{"compound": "Si on Hf's site near the interface of monoclinic HfO2(001) on amorphous SiO2", "system": "depth 1.3 Å into m-HfO2 measured from interface 1, 7 O neighbours", "method": "DFT (r2SCAN)", "remark": "one site in one model; the same calculation in HSE06 missed its lab check", "height of the 0/-2 charge-state transition level above the valence band maximum of monoclinic HfO2 [eV]": 4.35}